First-principles data

Compound  Space group  System  Method  Isotropic on-site force constant of As [eV/Å²]
zinc-blende ZnSe  F-43m  As on Se's site, charge -1  r2SCAN  12.5